When a two-dimensional crystal of GaAlSe₃ (space group Cmc2₁, orthorhombic) (1 monolayer) is calculated with r2SCAN+D3(BJ), the ionisation energy is 6.43 eV.
We ran HSE12s on the (010) surface of In2ZrF6 (space group C2/m) (11.6 Å film) and found that its ionisation energy is 6.96 eV.
We ran DFT (LDA) on the (100) face of Rb₂MgHF₃ (space group Immm, orthorhombic) (t_film = 4.0 Å) and found that its ionisation energy is 4.60 eV.
When the (101̄0) face of Rb₂PuCl₆ (space group P3̄m1, trigonal) (t_film = 12.5 Å) is calculated with DFT-PBEsol, the ionisation energy is 5.17 eV.
We ran r2SCAN+D3(BJ)-ATM on the (010) face of Zr₂N₂O (space group C2/m, monoclinic) (t_film = 8.5 Å) and found that its ionisation energy is 4.68 eV.
We ran DFT (LDA) on the (001) surface of Li9BiSb2 (space group Immm) (6.9 Å film) and found that its ionisation energy is 4.18 eV.
When a Se dopant on a S site (3-fold site) in a sheet of Sc₂S₃ (1-in-21 replacement) is calculated with DFT-PBEsol, the ionisation energy is 6.87 eV.
We ran DFT-HSE06 on an In dopant on a Zn site in a sheet of SnZnS₂ (1-in-8 replacement) (remark: doubtful) and found that its ionisation energy is 5.25 eV.